Simulation summary

monoclinic HfO2 (P21/c), W on Hf's site, charge +1, spin 1/2, about C1 symmetry, nucleus: O with 1 W at 1.91 Å and 2 Hf at 2.15 to 2.19 Å, 1.91 Å from the atom with the most spin
functional: r2SCAN on HSE06 geometries
nuclear quadrupole coupling constant of ¹⁷O: 2.65 MHz
net spin within the atom's Voronoi cell: 0.031 electrons

pristine α-Al₂O₃(0001), surface O atom (bonded to 3 Al, and to Al of the adsorbate; level with the adsorbate-free surface's top heavy atom; one of 3 alike) beside reacted AlEt3 (split into C2H5Al (on O) and 2 × C2H5 (on Al)), coverage 0.73 per nm²
functional: r2SCAN ΔSCF on r2SCAN+rVV10 geometries
remark: its lab check passed, but had no case like this; other products may be lower
O 1s binding energy (referenced to the vacuum level of the adsorbate-free surface, calibrated to one measured line): 536.05 eV
XPS chemical shift of O 1s from the substrate component: 0.71 eV
O 1s CLS in the initial-state approximation, relative to the substrate peak: 0.65 eV
final-state component of the O 1s CLS (referenced to the substrate line): 0.06 eV

amorphous InGaZnO4 with 6.9 OH per nm², surface Zn atom (bonded to 4 O; 0.8 Å below the adsorbate-free surface's top heavy atom) beside intact adsorbed MgCp2, coverage 0.86 per nm²
functional: HSE06 ΔSCF on r2SCAN+rVV10 geometries
remark: its lab check passed, but had no case like this; one small patch, and a learned potential made the glass; the surface is metastable, as it has a lower form; partly dissociated, with a bond stretched by over 18%; a bond of the surface opens
XPS chemical shift of Zn 2p3/2 from the substrate component: 0.34 eV

initially clean Ni(111) after adsorption of 1.6 H atoms per nm², 0.62 nm² cell
functional: r2SCAN+rVV10
average Bader charge, before surface modification, on surface Ni atoms that receive 1 added H: -0.04 e
average Bader charge on surface Ni atoms with 1 added H, after surface modification: 0.04 e
initial mean bond distance to back-bonded Ni neighbors, intact bonds, for surface Ni that takes up 1 added H: 2.446 angstrom
mean interatomic distance along intact Ni–Ni back bonds in the modified surface, for surface Ni binding 1 added H: 2.456 angstrom

beta-silicon nitride (P6₃/m, No. 176), interstitial O (Oᵢ), net spin 1 μB at charge -1 and 0 μB at charge -2
functional: r²SCAN
remark: one charge is never the lowest (negative U); from an extrapolated curve; such values missed their lab check
E_rel (q = -1, from the q = -2 geometry): 2.22 eV

Sc,Nb-codoped polar orthorhombic ZrO₂ (Pca2₁) with 6.25% Sc and 6.25% Nb on the cation sites, stress-free, one quasi-random Zr28Sc2Nb2O64 cell
functional: r2SCAN+rVV10
Bader charge of Sc (average): 2.13 e
Bader charge of Zr (average): 2.69 e
Bader charge of Nb (average): 2.88 e
Bader charge of O (average): -1.33 e

bare Ru(0001) surface, reaction HfI4 → HfI3* + I* at a full inhibitor layer of acetylacetone (enol) (bound by Hacac → C5H7O2* + ½ H2; 2.5 per nm²), less one molecule per cell,, 1.57 nm² cell, gas at 10 Pa
functional: transition-state theory on r2SCAN+rVV10
remark: not checked against measurements; from a constrained structure, not a true saddle; the inhibitors move aside, over an unknown barrier; with estimated vibrations
log10(k_rev/s⁻¹) at 250 °C: 12.0
log10 of the reaction probability per surface collision at 250 °C: 0.0

unsupported 8-cation-layer (101) slab cleaved from ferroelectric o-ZrO₂ (Pca21), polar axis c, 1×2 cell, with 1 × (F⁻ added on the positive face and O replaced by F on the negative face) per 74 Å² cell
functional: r2SCAN on r2SCAN+rVV10 geometries
remark: not checked against measurements; includes the effect of the field from its faces' net charge
slab excess energy over the bulk crystal and isolated HF and H₂O at 0 K, divided by the combined area of both faces: 1.369 J/m2
E − E_ref (ref.: bulk monoclinic P21/c with isolated HF and H₂O at 0 K): 445.9 meV per cation
energy change ΔE on adding charges to the faces of the bare film by uptake of HF and loss of H₂O (per pair, negative when favoured): -4.930 eV

one In atom on a free-standing 1H-MoS₂ monolayer with an S tetravacancy, two adjacent sites vacant in both the top and bottom faces
functional: rev-vdW-DF2 on r2SCAN+rVV10 geometries
remark: not checked against measurements
out-of-plane migration barrier through the layer from the landing site: 3.11 eV

rutile germanium oxide (P4₂/mnm, No. 136), In-for-Ge substitution (InGe), charge -1, no free-carrier scattering, 1e20 defects/cm³, averaged over directions
functional: HSE06 (partly with r2SCAN force constants) + T-matrix and Boltzmann transport
remark: the same calculation in r2SCAN missed its lab check on dopants that give free carriers; the defect's scattering is probably a little low
phonon thermal conductivity at 300 K with defect-induced force-constant changes but no mass difference: 45.0 W m-1 K-1

rutile TiO2, (101) film at +3% biaxial strain, space group P1, the ideal rutile cell's axes
functional: r2SCAN+rVV10
remark: not checked against measurements
lattice constant a: 4.669 angstrom
lattice constant b: 4.721 angstrom
cell length c: 2.935 angstrom
unit-cell volume per formula unit (V/Z): 32.32 Å³
max(abs(α − 90°), abs(β − 90°), abs(γ − 90°)): 2.3 deg

reaction Ti(NH)Cl₃* + H* → Ti(NH)Cl₂* + HCl* on the N/Ti-terminated TiN(100) surface
functional: harmonic transition-state theory on optB88-vdW//rev-vdW-DF2
remark: the same calculation in rev-vdW-DF2 missed its lab check on barriers; only an estimate, as no saddle converged; a reactant or product has no intact minimum
200 °C forward rate constant per site at unit coverages, log10(k/s⁻¹): -16.0
300 °C forward rate constant per site at unit coverages, log10(k/s⁻¹): -10.7
400 °C forward rate constant per site at unit coverages, log10(k/s⁻¹): -6.9

BCl2 adsorbed on Ir(111)
functional: optB88-vdW//rev-vdW-DF2
remark: the same calculation in rev-vdW-DF2 missed its lab check
E_f [HCl(g)/BH₃(g)/H₂(g) reference]: -3.18 eV

reaction BC* → B* + C* on Al/Ni-terminated NiAl(110)
functional: harmonic transition-state theory on optB88-vdW//rev-vdW-DF2
remark: the same calculation in rev-vdW-DF2 missed its lab check on barriers; the saddle has no imaginary mode on a rigid slab
log10 k_fwd (s⁻¹) at 200 °C: -0.4
log10 k_fwd (s⁻¹) at 300 °C: 2.0
log10 k_fwd (s⁻¹) at 400 °C: 3.6
log10 of the reverse rate constant in s⁻¹ at 300 °C, per site at unit coverages: 2.4

bare GaAs(110), Mo atom (bonded to 2 O and 2 Cl, and to As of the surface) of intact adsorbed MoO2Cl2, coverage 0.74 per nm²
functional: HSE06 ΔSCF on r2SCAN+rVV10 geometries
remark: its lab check passed, but had no case like this; its calibration, in a metal, may not carry over; less sure, as electrons probably drifted into a level that the hole pulls down; functionals disagree widely; less sure for a transition metal in a compound
Mo 3d5/2 binding energy (referenced to the vacuum level of the adsorbate-free surface, calibrated to one measured line): 236.83 eV

removal of one oxygen atom from an isolated MnO₂ molecule to leave MnO
functional: B2GP-PLYP-D3(BJ)//ωB97X-D3(BJ)
remark: not checked against measurements; spin-contaminated
BDE at 0 K: 4.30 eV

crystalline InGaZnO₄ (R3m) containing 4.9×10²⁰ cm⁻³ of substitutional Al on 4% of the Zn positions, crystal with Ga and Zn in separate layers, periodic array of neutral dopants, at the undoped r2SCAN lattice, site symmetry 3m
functional: r²SCAN
remark: not checked against measurements
average Al nearest-neighbor distance: 1.809 angstrom
smallest interatomic separation between Al and its nearest neighbors (NN): 1.808 angstrom
maximum nearest-neighbour distance of Al: 1.812 angstrom
Al displacement from the substitutional site: 0.01 angstrom
average nearest-neighbor distance of the replaced atom in the undoped crystal: 1.987 angstrom

fragmentation of an isolated NbO(OH)₂ molecule into NbO(OH)⁻ and OH upon electron attachment
functional: B2GP-PLYP-D3(BJ)//ωB97X-D3(BJ)
remark: not checked against measurements; a ground state's spin is unsure
thermodynamic energy threshold E_thr at 0 K: 4.39 eV

an adlayer of CH3O on Co(0001), 0.85 nm² cell
functional: RPBE//rev-vdW-DF2
remark: not checked against measurements; a forced packing, past saturation
adlayer energy of formation normalized per adsorbate, 11.8 adsorbates per nm², reference gases CH₄, H₂O and H₂: 2.32 eV

amorphous In-Zn oxide (In:Zn = 1:3), In atom (bonded to 4 O; to 5 O without the defect; 2.28 Å from the defect) at an O vacancy (charge 0; the missing O was bonded to 2 In and 1 Zn; nearest metals Zn at 1.6 Å, In at 1.9 Å, In at 2.3 Å, Zn at 2.7 Å and Zn at 3.1 Å)
functional: LAK on r2SCAN geometries
remark: such values missed their lab check, which had only other elements; a learned potential made the glass; it may ionize in a larger cell
nuclear quadrupole interaction constant C_Q(¹¹⁵In): 315 MHz

amorphous indium gallium zinc oxide with an atomic ratio of In:Ga:Zn = 3:1:2, In atom (neighbours O at 2.08, 2.10, 2.20, 2.21, 2.26 and 2.38 Å; nearest metal Zn at 3.11 Å; 2.81 Å from the defect) at interstitial H (charge +1; as a hydroxyl; nearest metals Ga at 2.4 Å, In at 2.6 Å, In at 2.6 Å, Zn at 2.7 Å and In at 2.8 Å)
functional: LAK ΔSCF on r2SCAN geometries
remark: not checked against measurements; a learned potential made the glass; without the cell's charged background, about 0.2 eV higher per unit of positive charge
XPS chemical shift ΔE_b of the In 3d level relative to its mean in the defect-free film: 0.13 eV

(112̄0) 180° domain wall in wurtzite MgTe, the armchair inversion boundary
functional: r2SCAN+rVV10
remark: not checked against measurements; small changes of the gap are unreliable
theoretical E_gap (of a single domain, on the supercell's k-mesh): 3.2 eV
theoretical E_gap (with the walls, on the supercell's k-mesh): 3.1 eV
valence band maximum referenced to the monodomain VBM: 0.07 eV
conduction band offset relative to a single domain: 0.02 eV

(101) face of low cristobalite (SiO₂) bearing 4.9 F atoms per nm², etch step (*O)SiF3 + FNO(g) → *ONO + SiF4(g) (FNO breaking the last Si-O back bond; once the site has reacted with 2 HF), 1.63 nm² cell
functional: rev-vdW-DF2//r2SCAN+rVV10
remark: r2SCAN+rVV10 missed its lab check on barriers; a lower path may exist
barrier height ΔE‡ above the adsorbed pre-reaction complex: 0.69 eV
transition-state energy relative to the separated reactants: 0.22 eV
reverse barrier height measured from the adsorbed product state: 0.52 eV

two-atom system of uncharged Ne and Rh in free space, lowest electronic state found, head-on collision, by centre-of-mass energy
functional: scalar-relativistic MP2
remark: not checked against measurements; less sure, as one determinant describes the pair poorly
classical turning point at 1 eV: 1.935 angstrom
classical turning point at 3 eV: 1.688 angstrom
classical turning point at 100 eV: 0.923 angstrom